Simulation summary

With DFT-r2SCAN, we obtain for the fcc Cu Σ17(410)[001] STGB with a solute Co atom (solute swapped for a Cu atom 1.9 Å from the plane of the boundary, one per 0.79 nm² of boundary area) (remark: this method missed its lab check) a segregation energy from a substitutional site in bulk Cu (negative if bound) of 0.01 eV.

With DFT-r2SCAN, we obtain for Cl at the coincidence interface of Cu(111) with β-Si3N4(0001) (substituting on the most compressed Cu site, one solute atom per 0.50 nm², matched at 9:1 surface cells, rotated by 0°, Si3N4 strained by -0.3% and -0.3%) (remark: not checked against measurements; an idealized interface, with no sites tried inside the Si3N4) a segregation energy from a substitutional site in bulk Cu (negative if bound) of -0.12 eV.

Calculations on Mn at the coincidence interface of Cu(111) with Ti(0001) (substituting on the most compressed Cu site, one solute atom per 0.66 nm², matched at 4:3 surface cells, rotated by 30°, Ti strained by -0.6% and -0.6%) with DFT-r2SCAN (remark: not checked against measurements; an idealized interface, with no sites tried inside the Ti) yield a segregation energy from a substitutional site in bulk Cu (negative if bound) of 0.02 eV.

Calculations on Pd at the Cu(111)/TaN(0001) coincidence interface with N-terminated WC-type TaN (solute coverage 1 atom per 0.66 nm², 4:3 coincidence cell, 30° rotation, TaN strained -0.6% and -0.6%) with DFT-PBEsol (remark: not checked against measurements; an idealized interface, with no sites tried inside the TaN) yield a segregation energy from a substitutional site in bulk Cu (negative if bound) (most stable site) of -0.03 eV.

Calculations on aluminum at the coincidence interface of copper (111) with silicon-terminated 3C-SiC(111) (solute on the most compressed Cu site, one per 0.72 nm², 13:9 cell match, 13.9° rotation, SiC strain -1.4% and -1.4%) with DFT-r2SCAN (remark: not checked against measurements; an idealized interface, with no sites tried inside the SiC) yield a segregation energy from a substitutional site in bulk Cu (negative if bound) of 0.04 eV.

Calculations on interfacial Ni at coincident Cu(111)/Ru(0001) (solute coverage 1 atom per 0.72 nm², 13:12 coincidence cell, 16.1° rotation, Ru strained -2.7% and -2.7%) with RPBE (remark: not checked against measurements; an idealized interface, with no sites tried inside the Ru) yield a segregation energy from a substitutional site in bulk Cu (negative if bound) (most stable site) of -0.03 eV.

With DFT-r2SCAN, we obtain for Cl at the Cu/α-Al₂O₃ coincidence phase boundary, (111) plane of Cu against the Al-terminated (0001) plane of α-Al₂O₃ (solute coverage 1 atom per 0.72 nm², 13:4 coincidence cell, 13.9° rotation, Al₂O₃ strained -4.2% and -4.2%) (remark: not checked against measurements; an idealized interface, with no sites tried inside the Al2O3; the cell's two interfaces act on each other across the thin layer) a segregation energy from a substitutional site in bulk Cu (negative if bound) (most stable site) of -1.96 eV.

With DFT-r2SCAN, we obtain for Co at the Cu(111)/TiN(111) coincidence interface with N-terminated TiN (solute on the most compressed Cu site, one per 0.66 nm², 4:3 cell match, 30° rotation, TiN strain -2.4% and -2.4%) (remark: not checked against measurements; an idealized interface, with no sites tried inside the TiN) a segregation energy from a substitutional site in bulk Cu (negative if bound) of 0.01 eV.